Simulation summary

Task: estimate the SevenNet-l3i5 (machine-learned potential) result for TlPtAsO$_{6}$ (P312).
Answer: lowest optical phonon at the zone centre (negative if imaginary) 97.01 cm⁻¹

Q: What does GGA-PBEsol give for the (010) surface of WAs2 (C2/m) (4.9 Å film)?
A: The density of states within about 0.2 eV of the Fermi level is 0.584 states/eV per atom.

Task: estimate the mBEEF result for the (110) CdSnBi$_{2}$ surface (I-42d) (thickness t = 7.1 Å).
Answer: density of states within about 0.2 eV of the Fermi level 0.144 states/eV per atom

Task: estimate the r2SCAN+rVV10 result for the (010) LaNi$_{2}$Zn$_{5}$ surface (Immm) (thickness t = 3.6 Å).
Answer: surface energy 1.4 J/m²

Task: estimate the r²SCAN result for Ru$_{3}$Ga$_{2}$Al (Cmmm).
Answer: lattice constant a 4.226 Å, lattice constant b 12.69 Å, lattice constant c 2.998 Å, density 9.701 g/cm³, mean distance to the nearest neighbour 2.581 Å and shortest distance between two atoms 2.572 Å

Task: estimate the GGA-PBEsol result for As$_\text{P}$ (next to 3 Ru and 6 Zr) in zirconium ruthenium phosphide (P31m) (substituted fraction x = 1/9).
Answer: substitution energy 0.8 eV

Task: estimate the r²SCAN result for Cu substituting for Ni (next to 4 Al and 8 Ni) in ZrNi6Al (P4/mmm) (1 in 24).
Answer: substitution energy 0.0 eV

Task: estimate the GGA-PBEsol result for the (110) Pt$_{8}$Pd surface (I4/mmm) (thickness t = 17.6 Å).
Answer: density of states within about 0.2 eV of the Fermi level 1.827 states/eV per atom

Task: estimate the r²SCAN result for neutral O$_\text{i}$ in HfTa$_{3}$C$_{4}$ (Cmmm) (32-atom supercell).
Answer: density of states within about 0.4 eV of the Fermi level 0.259 states/eV per atom

Task: estimate the r2SCAN+rVV10 result for neutral v$_\text{Cu}$ (next to 9 Cu, 2 La and 1 Ni) in LaNiCu$_{11}$ (P-1) (26-atom supercell).
Answer: density of states within about 0.4 eV of the Fermi level 0.379 states/eV per atom

Task: estimate the r²SCAN result for La$_\text{Zr}$ (6-fold site) in Zr$_{3}$AlC$_{2}$ MAX phase (substituted fraction x = 1/24).
Answer: lattice constant a 3.360 Å, lattice constant c 20.06 Å, mean distance from the doped site to its 6 nearest neighbours 2.558 Å and change in volume per atom 2.107 %

Task: estimate the r2SCAN+rVV10 result for the (11-20) HfPdNiAl surface (P6$_{3}$mc) (thickness t = 10.4 Å).
Answer: surface energy 2.3 J/m²

Task: estimate the PET-OMAD-S (machine-learned potential) result for Ti$_\text{Sc}$ in Sc$_{2}$Ni$_{3}$Zn (P6$_{3}$/mmc) (substituted fraction x = 1/12).
Answer: substitution energy 0.6 eV

Task: estimate the r²SCAN result for Pd$_\text{Pt}$ in FePtCu$_{2}$ (I-4m2) (substituted fraction x = 1/8).
Answer: lattice constant a 3.759 Å, lattice constant c 7.232 Å, mean distance from the doped site to its 12 nearest neighbours 2.625 Å and change in volume per atom -0.098 %

Task: estimate the PET-OMAD-S (machine-learned potential) result for neutral v$_\text{Ga}$ in ordered Ba$_{0.5}$Sr$_{0.5}$PdGa (P-3m1) (relative to the pure elements, supercell of 24 atoms).
Answer: formation energy 1.3 eV

Q: What does GGA-PBEsol give for the (10-11) Ca$_{3}$Sn surface (P6$_{3}$/mmc) (thickness t = 8.2 Å)?
A: The density of states within about 0.2 eV of the Fermi level is 1.023 states/eV per atom.

Task: estimate the r²SCAN result for a neutral Na vacancy in antifluorite Na2Se (Fm-3m) (24-atom cell).
Answer: net spin moment of the cell 1 μB and largest spin moment on one atom 0.129 μB

Q: What does LDA give for the (001) RhAsTe surface (P2$_{1}$3) (thickness t = 15.4 Å) (remark: doubtful: the gap is so narrow that the bands may be crossed or inverted)?
A: The computed band gap is 0.1 eV.

Q: What does HSE give for a neutral Pt vacancy (10-fold site) in HfPtAl (P-62c) (36-atom cell)?
A: The density of states within about 0.4 eV of the Fermi level is 0.318 states/eV per atom.

Q: What does HSE give for the (001) BaCdO$_{2}$ surface (Pnma) (thickness t = 6.0 Å)?
A: The surface energy is 0.7 J/m².

Task: estimate the PET-OMat-S (machine-learned potential) result for Hf$_{2}$AlGe$_{4}$ (P-4m2).
Answer: elastic constant C44 57.29 GPa and Poisson's ratio (Hill average) 0.278

As measured, Cu3Ge (ε1, orthorhombic, Pmmn) has a work function of 4.47 eV (film, epitaxial on c-plane sapphire, average, calibrated against HOPG, KPFM).
Task: estimate the HSE result for the (100) surface of Cu3Ge (I4/mmm) (14.7 Å film).
Answer: work function 4.6 eV

Q: What does GGA-PBEsol give for the (110) CoV surface (Pm-3m) (thickness t = 8.1 Å)?
A: The surface energy is 2.4 J/m².

Task: estimate the LDA result for δ-Pd$_{2}$Al$_{3}$.
Answer: density of states within about 0.4 eV of the Fermi level 0.241 states/eV per atom